Simulation summary

crystal, symmetry, case, functional, remark, result
one Fe atom on free-standing graphene with a four-atom hole (one C and its three neighbours) whose 6 rim atoms each carry one H, -, where it lands, r2SCAN+rVV10, this method missed its lab check, "atom–sheet distance, measured from the sheet's mid-plane 1.20 Å"
gas-phase reaction ReF4 → ReF3 + F, -, -, a collision-limit estimate on PBE0-D3(BJ), not checked against measurements, "log10(k∞,max/s⁻¹) at 200 °C -33.4; log10(k∞,max/s⁻¹) at 300 °C -24.6; log10(k∞,max/s⁻¹) at 400 °C -18.5"
the reaction AlH(N(CH3)2)* → Al(N(CH3)2)* + H* on Al/Ni-terminated NiAl(110), -, -, optB88-vdW//rev-vdW-DF2, this method puts whole depositions too far uphill, "surface reaction energy ΔE, each adsorbate in its own cell 0.19 eV"
H/Si0.5Ge0.5(100)-(2×1) with two H per dimer (one on each atom), -, "band of the Si-H stretch of SiH bonded to two Ge and Si (mixed with the Si-H stretch of SiH bonded to three Ge; 2 modes per cell) at the reacting site before the step Si-H* + Hf(NMe2)4 → Si-Hf(NMe2)3* + HNMe2, 1.2 nm² cell", r2SCAN+rVV10, one random arrangement of the alloy, mean bond length ⟨r⟩ of the stretching bonds 1.492 Å; axial component of the bond's Cartesian interatomic force constant 16.2 eV/Å²; share of the assigned vibration in the band 75 %
AlAs (aluminum arsenide), -, "Be_{Al}, charge -1", r2SCAN, -, onsite force constant Φ_ii of the beryllium atom along any direction 6.4 eV/Å²
Be + Ta system (two neutral atoms in free space), -, "lowest electronic state found, spin-unrestricted", scalar-relativistic r2SCAN, -, number of excess majority-spin electrons at a distance of 1.6 Å 1; number of excess majority-spin electrons at a distance of 1.8 Å 5; number of excess majority-spin electrons at a distance of 2 Å 5; number of excess majority-spin electrons at a distance of 2.2 Å 5
bare W(110), -, "reaction Ru(tmm)(CO)3 → Ru(CO)3* + tmm* (Ru(tmm)(CO)3 = tricarbonyl(trimethylenemethane)ruthenium), 1.13 nm² cell, gas at 10 Pa", transition-state theory on rev-vdW-DF2//r2SCAN+rVV10, "this method missed its lab check on sticking probabilities; a higher saddle may lie on the way; the adsorbed molecule has a nearly broken bond; the product can fall back, so it assumes a further step that takes 1 s; with estimated vibrations", "log10 of the site-normalized net reaction rate in s⁻¹ at 150 °C, with competing channels neglected 2.1; log10 of the site-normalized net reaction rate in s⁻¹ at 250 °C, with competing channels neglected 2.6; log10 of the site-normalized net reaction rate in s⁻¹ at 350 °C, with competing channels neglected 2.2; log10 of the site-normalized net reaction rate in s⁻¹ at 450 °C, with competing channels neglected 1.9"
amorphous oxide with a metal composition of In:Ga:Zn = 4:1:1, -, "O atom (neighbours Ga at 1.95 Å (which has 4 O), Zn at 1.99 Å (4 O), In at 2.22 Å (4 O), In at 2.27 Å (6 O); 2.79 Å from the defect) at an O vacancy (charge +1; the missing O was bonded to 4 In; nearest metals In at 1.8 Å, In at 2.1 Å, In at 2.2 Å, In at 2.6 Å and In at 3.6 Å)", HSE06 on r2SCAN geometries, not checked against measurements; a learned potential made the glass; this form is never the stable one in HSE06, ¹⁷O Fermi contact term -60.9 MHz; smallest-magnitude principal value of the ¹⁷O hyperfine tensor -47.8 MHz; intermediate-magnitude ¹⁷O A-tensor principal component -48.0 MHz; largest-magnitude principal value of the ¹⁷O hyperfine tensor -86.8 MHz
3C-SiC, F-43m, "Zn_{i}, charge +2, no free-carrier scattering, 1e20 defects/cm³, 300 K, relaxation-time approximation", HSE06 (partly with r2SCAN force constants) + T-matrix and Boltzmann transport, the same calculation in r2SCAN missed its lab check on dopants that give free carriers; the defect's scattering is probably a little low; may not be converged in the phonon mesh, phonon frequency at 50% cumulative lattice thermal conductivity 2.0 THz; phonon MFP at 50% thermal conductivity accumulation 2600 nm
molecular O2 at an interstitial site in a-InGaZnO4 with a reduced density of 5.53 g/cm³, -, mean over sites beside voids, DD-PBE0, "a learned potential made the glass; not checked against measurements, and a related check on crystals missed", charge-state transition level (0/-2) under the CBM 0.79 eV; charge-state transition level (0/-1) under the CBM 0.90 eV; charge-state transition level (-1/-2) under the CBM 0.68 eV
a-Al2O3 slab with 7.2 surface OH per nm², -, "reaction O-[C3H9Si]* + MoOF4 → O-MoOF3* + [C3H9Si]F at a full inhibitor layer of (dimethylamino)trimethylsilane (bound by SiMe3(NMe2) + H* → SiC3H9* + C2H7N; 2.7 per nm²), less one molecule per cell,, 1.11 nm² cell", r2SCAN+rVV10, not checked against measurements; one patch of a glass that a learned potential made; the slab has a lower form, "reaction energy before product desorption, relative to the separated reactants -1.77 eV; overall energy change of reaction from isolated reactants to isolated products -0.99 eV"
the gas-phase dissociative electron attachment e⁻ + ClCN → CCl⁻ + N, -, parent molecule: cyanogen chloride, r2SCAN-D4//ωB97X-D3(BJ), not checked against measurements, 0 K thermochemical limit for the reaction 6.36 eV
B4C, Cm, "Sn_{C}, on the 2a site with 6 B neighbours at a mean 1.74 Å", DD-RSH-CAM, -, highest thermodynamically stable charge state 1 e; lowest value of q among the stable charge states -2 e
F⁺ formation from AsF⁺ by As loss in the gas phase, -, -, ωB97M-V//ωB97X-D3(BJ), not checked against measurements, 0 K dissociation energy 12.43 eV
bare RuAl(110) surface, -, "N atom (bonded to 2 C and Zr, and to Ru of the surface; one of 2 alike) of intact adsorbed ZrCp(NMe2)3, coverage 1.00 per nm²", r2SCAN on r2SCAN+rVV10 geometries, -, ground-state Bader charge of N -1.20 e; q_Bader(N) with the core hole (hole charge included) -1.19 e; Bader electrons gained by the adsorbate upon core-hole creation (overestimates the charge transfer) 0.65
C interstitial near the SiO2/4H-SiC(1-100) interface, -, "0.9 Å into the 4H-SiC from interface 1, bonded to 3 C at charge +2, bonded to 3 C + 1 Si at charge -4", r2SCAN, one site in one model; includes a wider rearrangement of the stack; the defect moves or rebonds away from this site; the same calculation in HSE06 missed its lab check, E(+2/+1) − E_V in terms of the 4H-SiC valence band edge 0.04 eV; E(+1/0) − E_V in terms of the 4H-SiC valence band edge 1.23 eV